Calculated properties

RPBE//rev-vdW-DF2 predicts that formation of cyclo[C(O)CCHCHCCCH2CH2]* and H* from cyclo[C(O)CCH2CHCCCH2CH2]* on the Ir(100) facet (remark: not checked against measurements) has a ΔE of reaction with adsorbates at infinite separation of -0.06 eV.

r²SCAN predicts that an In atom (with a share of the trapped electrons; neighbours O at 2.21, 2.23, 2.29 and 2.42 Å; nearest metal In at 3.22 Å; 1.77 Å from the defect) at an O vacancy (charge 0; the missing O was bonded to 4 In; nearest metals In at 1.8 Å, In at 2.1 Å, In at 2.4 Å, In at 2.6 Å and In at 3.8 Å) in amorphous 3:1:1 indium-gallium-zinc oxide (remark: such values missed their lab check, which had only other elements; a learned potential made the glass) has a ¹¹⁵In NQCC (C_Q) of 229 MHz and a ηQ of 0.30.

r²SCAN gives a tungsten substitutional on hafnium next to hydrogen at an interstitial site in HfZrO4 (space group Pc) (total magnetization (μB): 1 for q = 0, 2 for q = -1, metastable minimum for q = 0) (remark: the host also self-traps holes; such barriers missed their lab check, and real ones can be far lower) a classical activation energy for hole capture at charge -1, from the CC diagram of 1.54 eV and an activation barrier for capture of a hole at charge -1, Marcus model of 1.24 eV.

r2SCAN-D4//ωB97X-D3(BJ) predicts that gaseous NbCl4(OSiMe3) (name: tetrachloro(trimethylsiloxo)niobium) (remark: not checked against measurements) has a vertical IP of 9.66 eV, an adiabatic ionization potential of 9.26 eV, a VEA of 2.10 eV, an AEA of 2.57 eV and a VDE of the anion of 2.77 eV.

HSE06-D3(BJ)//r2SCAN+rVV10 predicts that the etch step (*Ge)(*GeH)2GeF + F(g) → (*GeH)2GeF2 + *Ge• (F• breaking the Ge-Ge back bond) on Ge(110) with a full layer of H, one on each top Ge atom (surface unit cell of 1.36 nm²) (remark: not checked against measurements) has a product energy with respect to the separated reactants of -2.83 eV.

r²SCAN gives a Ga atom (bonded to 5 O; 3.33 Å from the defect) at an O vacancy holding two H (charge 0; as two H on metals; the missing O was bonded to 3 Ga and 1 Zn; nearest metals Ga at 1.7 Å, Ga at 2.0 Å, Ga at 2.4 Å, Zn at 2.7 Å and Ga at 3.5 Å) in amorphous 1:4:1 indium-gallium-zinc oxide (remark: not checked against measurements; a learned potential made the glass; with the core hole its sign may differ) an initial-state Ga 1s core-level shift (CLS) from the mean Ga binding energy in the defect-free film of -0.30 eV and an initial-state Ga 1s core-level binding energy shift relative to the same atom in the defect-free structure of -0.14 eV.

DD-r2SCAN gives Mg on Ti's site in tetragonal SrTiO3 (space group I4/mcm) (net spin 1 μB at charge -1 and 0 μB at charge -2) (remark: one charge is never the lowest (negative U); depends on the cell's size; may include a distortion of the host itself; such barriers missed their lab check, and real ones can be far lower) a classical barrier to electron trapping by the defect in charge state -1, from configuration-coordinate curves of 0.84 eV.

r2SCAN+rVV10 predicts that GaEt3 adsorbed on chlorinated rutile TiO2(110), with 2.6 terminal Cl and 2.6 bridging Cl per nm² (molecular adsorbate, areal density 0.87 nm⁻²) (remark: at best metastable, as a reacted form is lower in r2SCAN+rVV10) has a minimum Ga-Cl distance between adsorbate Ga and surface Cl of 2.60 Å, a minimum C-Ti distance between adsorbate C and surface Ti of 2.59 Å, a minimum H-Ti distance between adsorbate H and surface Ti of 2.19 Å, a largest Ga-C bond length change upon adsorption of 0.085 Å, a largest adsorption-induced change in C-C bond length of -0.017 Å and a largest C-H bond length change upon adsorption of 0.012 Å.

ωB97M-V/C-PCM//B3LYP-D4 predicts that the Si(NH2)3-NH2 + H3O⁺ acid hydrolysis reaction in water (Si–N cleavage, silicon nitride cluster model) (2 extra explicit H2O, [etchant] = 1 M, associative pathway) (remark: this method missed its lab check) has a G_rel of the product complex (25 °C, reference: infinitely separated reactants) of -159.0 kJ/mol.

r²SCAN predicts that an O atom (bonded to 1 Ga and 3 Zn at 1.85 to 2.29 Å) in a-GaZnO (Ga:Zn = 1:1) (defect-free, melt-quenched sample 5) (remark: such values missed their lab check; a learned potential made the glass) has a ¹⁷O quadrupolar coupling constant C_Q of -3.37 MHz and a ηQ of 0.83.

rev-vdW-DF2 gives the reaction ScCp2Cl(g) + 5/2 SiH2Cl2(g) → ScSi(s) + 3/2 SiCl4(g) + 2 CpH(g) + 3/2 H2(g) (remark: this method missed its lab check, putting depositions too far uphill) a ΔE_elec of reaction of 1.65 eV, a reaction Gibbs energy at 200 °C with all gaseous species at partial pressures of 1 bar of 0.98 eV, a reaction Gibbs energy at 300 °C with all gaseous species at partial pressures of 1 bar of 0.84 eV and a reaction Gibbs energy at 400 °C with all gaseous species at partial pressures of 1 bar of 0.70 eV.

r2SCAN ΔSCF on r2SCAN+rVV10 geometries predicts that a C atom (in C2H6O2Si; bonded to 3 H and O; one of 2 alike) of the adsorbed product of the step O-Si(nPr)(OMe)2* + H → O-Si(OMe)2* + C3H8 (earlier: Si(nPr)(OMe)3 binds at O-H and loses OMe as MeOH) on (101) face of alpha-cristobalite SiO2 carrying 4.9 hydroxyls per square nanometre as single silanols (adsorption density 0.61 nm⁻²) (remark: not checked against measurements; the product may have lower forms) has a core-level C 1s binding-energy shift (relative to C bonded to 3 H and O in gaseous Si(nPr)(OMe)3, a mean over 3 such atoms) of 0.24 eV, an initial-state part of the C 1s shift (relative to C bonded to 3 H and O in gaseous Si(nPr)(OMe)3, a mean over 3 such atoms) of 0.88 eV and a final-state (screening) part of the C 1s shift (relative to C bonded to 3 H and O in gaseous Si(nPr)(OMe)3, a mean over 3 such atoms) of -0.64 eV.

PBEsol on r2SCAN geometries gives nickel interstitial in amorphous ZrSiO4 (EF − E_VBM = Eg/2) (remark: not checked against measurements; a learned potential made the glass) a preferred charge state of 1 e.

HISS predicts that a nickel substitutional on zirconium in monoclinic ZrO2 (net spin moment: 2 μB for charge 0, 1 μB for charge -1) (remark: the same atoms are lower as another defect) has a mass-weighted atomic displacement between the relaxed 0 and -1 charge states of 2.80 amu^½ Å and a max. atomic displacement, 0/-1 of 0.19 Å.

r2SCAN+rVV10 predicts that an N atom (bonded to H and 2 C, and to Si of the surface) of intact adsorbed HNMe2 on (100)-oriented Si0.5Ge0.5 with a bare surface (tilted dimers, p(2×2) superstructure) (adsorption density 0.82 nm⁻²) (remark: one random arrangement of the alloy) has a N–H bond length of 1.03 Å, a shortest N–C bond length of 1.48 Å, a maximum N–C bond length of 1.49 Å, a N–Si bond length to the surface of 1.95 Å and a height z (z = 0 at the top heavy atom of the adsorbate-free surface) of 1.2 Å.

DD-PBE0 on r2SCAN geometries gives rhodium interstitial in amorphous CaMgSi2O6 (defect charge +3, EF at mid-gap, mean over cells (lowest-energy site in each)) (remark: not checked against measurements; a learned potential made the glass) an E_sol (ref. free Rh atom) of -1.61 eV.

harmonic transition-state theory on r2SCAN+rVV10//rev-vdW-DF2 predicts that the elementary step CH2CCHNH2* → CH2CCHNH* + H* on the Al/Cu-terminated θ-CuAl2(101) surface (remark: the same calculation in rev-vdW-DF2 missed its lab check on barriers) has a log10(kf/s⁻¹) at 200 °C of 4.3, a log10(kf/s⁻¹) at 300 °C of 5.9, a log10(kf/s⁻¹) at 400 °C of 7.0, a log10(k_rev/s⁻¹) at 300 °C, per site at unit coverages of 1.3 and a log10 of the fraction of gas-phase collisions with the surface that lead to reaction at 300 °C of 0.0.

PBEsol on r2SCAN geometries gives vacancy-assisted tin migration in Ti2AlN (space group P63/mmc) (Al-site substitutional–vacancy pair, vacancy also on the Al site) (remark: the same calculation in r2SCAN missed its lab check; diffusion in real samples may be far faster) an activation energy of diffusion with equilibrium vacancies, referenced to bulk Al of 3.66 eV.

transition-state theory on RPBE with r2SCAN+rVV10's prefactor predicts that a single Hf adatom at a close-packed step on vicinal Pt(100) (remark: the same calculation in r2SCAN+rVV10 missed its lab check on barriers; the adatom is metastable, as it's lower once it enters or rearranges the surface) has a k_hop,down per path (T = 25 °C) of 1.7e-18 s⁻¹, a k_hop,down per path (T = 100 °C) of 1.9e-12 s⁻¹, a k_hop,down per path (T = 250 °C) of 1.5e-05 s⁻¹ and a k_hop,down per path (T = 400 °C) of 0.10 s⁻¹.

HSE06 on r2SCAN geometries gives an extra Fe atom in amorphous HfO2 (charge +2, Fermi level at mid-gap, mean over cells' lowest sites) (remark: not checked against measurements; a learned potential made the glass; the glass settled further in some cells) an E_sol (ref. free Fe atom) of -4.03 eV.

r2SCAN+rVV10 predicts that the reaction H2S(g) → SH* + H* (dissociative adsorption; SH goes to the Al atom and H to the Sb atom) at two bonded surface atoms (bare Al and bare Sb) on AlSb(110) surface without adsorbates (surface cell area 1.61 nm²) has a d(S–Al) at the TS (bond formed) of 2.31 Å, a d(H–Sb) at the TS (bond formed) of 1.97 Å, a transition-state interatomic distance of the S–H bond broken in the reaction of 1.85 Å and a νi(TS), lower bound of 583 cm^-1.

a mean-field microkinetic model on RPBE//rev-vdW-DF2 (worse than guessing on published processes) predicts that thermal ALD of ZrSi2 on Si-terminated ZrSi2(021) (axes c < a < b) from ZrCp2Cl2, then SiH2Cl2 (doses: 10 Pa for 2 s then 100 Pa for 10 s, with 5 s purges) (remark: this model missed its lab check; the model has no sink for the precursor's carbon, so any that stays limits growth; some by-products' volatility is assumed; no growth of ZrSi2; that may be false, as this functional puts deposition too far uphill) has a net number of Si atoms deposited per unit area per cycle at 100 °C of 0.00 atoms/nm², a net number of Zr atoms deposited per unit area per cycle at 100 °C of 0.00 atoms/nm², a net number of Si atoms deposited per unit area per cycle at 200 °C of 0.00 atoms/nm², a net number of Zr atoms deposited per unit area per cycle at 200 °C of 0.00 atoms/nm², a net number of Si atoms deposited per unit area per cycle at 300 °C of 0.00 atoms/nm² and a net number of Zr atoms deposited per unit area per cycle at 300 °C of 0.00 atoms/nm².

optB88-vdW//rev-vdW-DF2 gives Si2Cl6 adsorbed on the Co/Si-terminated (100) surface of CoSi precovered with 2.6 Me-amd per nm² (1.56 nm² cell, Me-amd: N,N'-dimethylacetamidinate) (remark: the same calculation in rev-vdW-DF2 missed its lab check on clean surfaces; an adsorbed state may be short-lived; the clean surface's cell may differ in width) a weakening of adsorption relative to the clean surface (positive if weaker) of 0.28 eV.

r2SCAN with a full core hole predicts that an O atom (neighbours Zn at 1.90 Å (which has 4 O), In at 2.05 Å (5 O), In at 2.21 Å (4 O), In at 2.38 Å (6 O); 2.36 Å from the defect) at an O vacancy (charge 0; the missing O was bonded to 3 In; nearest metals In at 1.8 Å, In at 1.9 Å, In at 2.4 Å, Zn at 3.0 Å and In at 3.8 Å) in a-InZnO (In:Zn = 5:1) (remark: such values missed their lab check; a learned potential made the glass) has a chemical shift of the O K absorption edge onset vs. the same atom with the defect absent of -0.48 eV and an O K-edge XAS spectral centroid relative to that of the same atom in the absence of the defect of -0.35 eV.